TiGeSi (space group Fdd2), (010) surface, 10.7 Å film | LDA | workfunction: 4.15 eV
SnHfGe2 (space group R3m), (11-20) surface, 17.4 Å film | PBEsol (remark: doubtful: the cells may differ in a second way, such as a distortion that only some of them made, so their differences needn't come from the stated change) | workfunction: 4.38 eV
CuCoSi2(010) (space group #26), 11.3 Å thick | PBEsol | workfunction: 4.09 eV
ordered Sb2S1.5Te1.5, Br on the Te site (site 1 of 3) in a sheet, 1 in every 6 substituted | RPBE (remark: doubtful) | workfunction: 4.74 eV
fluorite-type CuAl2(110), 6.1 Å thick | PBEsol | workfunction: 4.54 eV
CoMoSi, (110) slab, around 8 Å in thickness, indices relative to the ordered structure's axes, outermost Co exchanged for Pt | PBE | workfunction: 4.79 eV
fcc La(001), 10.2 Å thick | PBE | workfunction: 2.74 eV [experiment: La (phase not stated): work function = 3.3 eV (thermionic)]
Al4Cu2Ni(11-20) (space group #160), 4.1 Å thick | PBE | workfunction: 4.21 eV
NbTaPdS6 (space group #8), isolated sheet, number of layers: 2 | optB88-vdW | workfunction: 5.73 eV
CoLiAs(001) (space group #129), 12.1 Å thick | PBE | workfunction: 2.88 eV
VNb2CN2(001) (space group #139), 6.7 Å thick | PBEsol | workfunction: 3.18 eV
SnZrS2Se2 (space group #6), isolated sheet, layer number N = 1 | rev-vdW-DF2 (remark: doubtful) | workfunction: 6.24 eV
cementite-type Pd3P(010), 11.1 Å thick | r2SCAN | workfunction: 4.40 eV
SnCuAg2(100) (space group #31), 6.9 Å thick | PBEsol | workfunction: 4.55 eV
rock-salt ZrN (space group Fm-3m), (001) surface, 15.9 Å film | PBE | workfunction: 2.25 eV [experiment: ZrN (Fm-3m): work function = 3.9 eV]
C40 NbSi2(0001) (space group #181), 11.0 Å thick | vdW-DF-C09 | workfunction: 4.01 eV [experiment: NbSi2 (P6222): work function = 4.19 eV (298 K)]
ordered Ta0.5Nb0.5C(110) (space group #123), 6.7 Å thick | PBEsol | workfunction: 3.57 eV
MnP-type NiSi(100), 7.7 Å thick | revPBE | workfunction: 4.55 eV [experiment: NiSi (Pnma): work function = 4.84 eV]
TiW4 (space group R-3m), (0001) surface, 9.2 Å film | PBE | workfunction: 4.16 eV
Si5C, (11-20) slab, parent-cubic {110} orientation, thickness of about 7 Å, with replacement of the outermost silicon by tin | revPBE | workfunction: 4.19 eV
SnHfSe2Te2 (space group #6), isolated sheet, number of layers: 2 | PBE+D3(BJ) (remark: doubtful) | workfunction: 5.39 eV
BeInN(001) (space group #64), 10.1 Å thick | PBEsol | workfunction: 4.43 eV
MnS2(001) (space group #205), 5.5 Å thick | LDA (remark: doubtful) | workfunction: 4.94 eV
MoP(11-20) (space group #194), 6.4 Å thick | r2SCAN | workfunction: 4.57 eV
WC-type TaN(11-20), 7.3 Å thick | PBE | workfunction: 4.47 eV [experiment: TaN (phase not stated): work function = 4.3 eV (film, approximate, gate metal)]
WGeSi(110) (space group #107), 4.6 Å thick | PBEsol | workfunction: 4.59 eV
FeCo(100) (space group #65), 4.2 Å thick | PBE | workfunction: 3.52 eV
TiSi (space group Fm-3m), (110) surface, 3.6 Å film | PBE | workfunction: 4.56 eV
Al2NiRu(110) (space group #123), 6.4 Å thick | PBE | workfunction: 4.75 eV
Mn2BaP2(101) (space group #139), 7.2 Å thick | PBEsol | workfunction: 3.94 eV
K (space group Im-3m), (111) surface, 21.2 Å film | revPBE | workfunction: 0.81 eV [experiment: K (Im-3m): work function = 2.2 eV (photoelectric)]
SnAl3(100) (space group #139), 8.5 Å thick | r2SCAN | workfunction: 4.35 eV